Computed values

orthorhombic Pt3Ni (space group Cmmm, no. 65), Ni 2p level, reference: NiAl, in space group 221
functional: r²SCAN
core-level binding energy referenced to the Fermi level: 851.55 eV
core-level shift (CLS): -1.25 eV
initial-state CLS: 0.08 eV
final-state screening contribution to the chemical shift: -1.32 eV

tetragonal Ti2CN (space group P4/mmm, no. 123), N 1s level, reference: TiN, in space group 225
functional: r²SCAN
core-level binding energy referenced to the Fermi level: 396.93 eV
core-level shift (CLS): -0.24 eV
initial-state CLS: -0.22 eV
final-state screening contribution to the chemical shift: -0.02 eV

D022 TiAl3 (space group I4/mmm), Al 2p core level, reference: aluminium, in space group 225
functional: r²SCAN
core-level binding energy referenced to the Fermi level: 71.96 eV
core-level shift (CLS): -0.74 eV
initial-state CLS: -0.94 eV
final-state screening contribution to the chemical shift: 0.20 eV

inverse perovskite InSc3N, N 1s level, reference: TiN, in space group 225
functional: r²SCAN
core-level binding energy referenced to the Fermi level: 396.73 eV
core-level shift (CLS): -0.44 eV
initial-state CLS: -0.48 eV
final-state screening contribution to the chemical shift: 0.04 eV

cubic Ir6Ca4O19 (space group I23, no. 197), O 1s level, reference: IrO2, in space group 136
functional: r²SCAN
core-level binding energy referenced to the Fermi level: 528.74 eV
core-level shift (CLS): -1.26 eV
initial-state CLS: -1.34 eV
final-state screening contribution to the chemical shift: 0.07 eV

hexagonal tungsten monocarbide (space group P-6m2, no. 187), C 1s level
functional: HSE
core-level binding energy referenced to the Fermi level: 282.16 eV

pilsenite (Bi4Te3) (space group R-3m), Bi 4f core level, reference: bismuth, in space group 166
functional: r²SCAN
core-level binding energy referenced to the Fermi level: 157.53 eV
core-level shift (CLS): 0.53 eV
initial-state CLS: 0.50 eV
final-state screening contribution to the chemical shift: 0.03 eV

tetragonal Ir4LaB4 (space group P42/n, no. 86), Ir 4f7/2 level
functional: HSE
core-level binding energy referenced to the Fermi level: 60.14 eV

LaPdIn2 (space group Cmcm), Pd 3d core level, reference: palladium, in space group 225
functional: r²SCAN
core-level binding energy referenced to the Fermi level: 336.47 eV
core-level shift (CLS): 1.39 eV
initial-state CLS: 0.74 eV
final-state screening contribution to the chemical shift: 0.65 eV

orthorhombic VBaSe2S (space group Amm2, no. 38), Se 3d level, reference: 2H-NbSe2, in space group 194
functional: r²SCAN
core-level binding energy referenced to the Fermi level: 52.62 eV
core-level shift (CLS): -0.48 eV
initial-state CLS: -0.37 eV
final-state screening contribution to the chemical shift: -0.12 eV

trigonal Al4HfC4 (space group P-3m1, no. 164), Hf 4f level, reference: hafnium, in space group 194
functional: r²SCAN
core-level binding energy referenced to the Fermi level: 14.46 eV
core-level shift (CLS): 0.26 eV
initial-state CLS: -0.33 eV
final-state screening contribution to the chemical shift: 0.59 eV

orthorhombic Al3Ni4Sc2 (space group Cmce, no. 64), Al 2p level, reference: aluminium, in space group 225
functional: r²SCAN
core-level binding energy referenced to the Fermi level: 71.55 eV
core-level shift (CLS): -1.15 eV
initial-state CLS: -1.33 eV
final-state screening contribution to the chemical shift: 0.19 eV

CuAl2-type NiTa2 (space group I4/mcm, no. 140), Ta 4f level, reference: tantalum, in space group 229
functional: r²SCAN
core-level binding energy referenced to the Fermi level: 22.25 eV
core-level shift (CLS): 0.65 eV
initial-state CLS: 0.63 eV
final-state screening contribution to the chemical shift: 0.02 eV

base-centered orthorhombic (BCO) titanium nickelide, Ni 2p level, reference: NiAl, in space group 221
functional: r²SCAN
core-level binding energy referenced to the Fermi level: 853.04 eV
core-level shift (CLS): 0.24 eV
initial-state CLS: 0.46 eV
final-state screening contribution to the chemical shift: -0.22 eV

YTi2Al20 (space group Fd-3m), Ti 2p core level, reference: titanium, in space group 194
functional: r²SCAN
core-level binding energy referenced to the Fermi level: 453.30 eV
core-level shift (CLS): -0.50 eV
initial-state CLS: -0.70 eV
final-state screening contribution to the chemical shift: 0.20 eV

orthorhombic FeLaSi2 (space group Cmcm, no. 63), Si 2p level, reference: silicon, in space group 227
functional: r²SCAN
core-level binding energy referenced to the Fermi level: 98.57 eV
core-level shift (CLS): -0.22 eV
initial-state CLS: 0.18 eV
final-state screening contribution to the chemical shift: -0.39 eV

θ-copper dialuminide (space group I4/mcm, no. 140), Al 2p3/2 level
functional: HSE
core-level binding energy referenced to the Fermi level: 72.79 eV

awaruite (Ni3Fe), Fe 2p level, reference: LaFePO, in space group 129
functional: r²SCAN
core-level binding energy referenced to the Fermi level: 708.15 eV
core-level shift (CLS): 1.35 eV
initial-state CLS: 1.24 eV
final-state screening contribution to the chemical shift: 0.11 eV

C15 NbCr2 (space group Fd-3m), Cr 2p core level, reference: chromium, in space group 229
functional: r²SCAN
core-level binding energy referenced to the Fermi level: 574.05 eV
core-level shift (CLS): -0.21 eV
initial-state CLS: -0.18 eV
final-state screening contribution to the chemical shift: -0.03 eV

CsCl-type AlSc, Al 2p level, reference: aluminium, in space group 225
functional: r²SCAN
core-level binding energy referenced to the Fermi level: 72.27 eV
core-level shift (CLS): -0.43 eV
initial-state CLS: -0.44 eV
final-state screening contribution to the chemical shift: 0.02 eV

FeB-type zirconium monogermanide, Zr 3d5/2 level
functional: HSE
core-level binding energy referenced to the Fermi level: 178.48 eV

tetragonal AlCaBa (space group I4mm, no. 107), Al 2p level, reference: aluminium, in space group 225
functional: r²SCAN
core-level binding energy referenced to the Fermi level: 71.81 eV
core-level shift (CLS): -0.89 eV
initial-state CLS: -0.56 eV
final-state screening contribution to the chemical shift: -0.33 eV

zirconium sulfocarbide MAX phase, C 1s level, reference: graphite, in space group 194
functional: r²SCAN
core-level binding energy referenced to the Fermi level: 282.44 eV
core-level shift (CLS): -1.96 eV
initial-state CLS: -0.71 eV
final-state screening contribution to the chemical shift: -1.25 eV

Ti4AlN3 MAX phase, Al 2p level, reference: aluminium, in space group 225
functional: r²SCAN
core-level binding energy referenced to the Fermi level: 72.13 eV
core-level shift (CLS): -0.57 eV
initial-state CLS: -0.84 eV
final-state screening contribution to the chemical shift: 0.27 eV

tetragonal Hg4TeSe2S (space group I-42m, no. 121), S 2p level, reference: 2H-TaS2, in space group 194
functional: r²SCAN
core-level binding energy referenced to the Fermi level: 161.06 eV
core-level shift (CLS): 0.25 eV
initial-state CLS: 0.53 eV
final-state screening contribution to the chemical shift: -0.27 eV

FeB-type hafnium monosilicide (space group Pnma, no. 62), Hf 4f level, reference: hafnium, in space group 194
functional: r²SCAN
core-level binding energy referenced to the Fermi level: 14.33 eV
core-level shift (CLS): 0.13 eV
initial-state CLS: -0.07 eV
final-state screening contribution to the chemical shift: 0.20 eV

hexagonal chromium titanium aluminium carbide (space group P63/mmc, no. 194), Cr 2p level, reference: chromium, in space group 229
functional: r²SCAN
core-level binding energy referenced to the Fermi level: 573.72 eV
core-level shift (CLS): -0.54 eV
initial-state CLS: -0.52 eV
final-state screening contribution to the chemical shift: -0.02 eV

tetragonal pentaniobium trisilicide (space group I4/mcm, no. 140), Nb 3d level, reference: niobium, in space group 229
functional: r²SCAN
core-level binding energy referenced to the Fermi level: 203.23 eV
core-level shift (CLS): 0.93 eV
initial-state CLS: 0.88 eV
final-state screening contribution to the chemical shift: 0.05 eV

hexagonal La10Si8O3 (space group P6/mmm, no. 191), O 1s level
functional: HSE
core-level binding energy referenced to the Fermi level: 529.54 eV

hexagonal chromium gallium carbide (space group P63/mmc, no. 194), Ga 2p level, reference: gallium, in space group 64
functional: r²SCAN
core-level binding energy referenced to the Fermi level: 1116.23 eV
core-level shift (CLS): -0.17 eV
initial-state CLS: -0.27 eV
final-state screening contribution to the chemical shift: 0.10 eV

cubic Cu2Ti4O (space group Fd-3m, no. 227), Ti 2p level, reference: titanium, in space group 194
functional: r²SCAN
core-level binding energy referenced to the Fermi level: 453.91 eV
core-level shift (CLS): 0.11 eV
initial-state CLS: 0.22 eV
final-state screening contribution to the chemical shift: -0.10 eV

tetragonal TaTiN2 (space group P4/mmm, no. 123), N 1s level, reference: TiN, in space group 225
functional: r²SCAN
core-level binding energy referenced to the Fermi level: 397.90 eV
core-level shift (CLS): 0.73 eV
initial-state CLS: 0.72 eV
final-state screening contribution to the chemical shift: 0.01 eV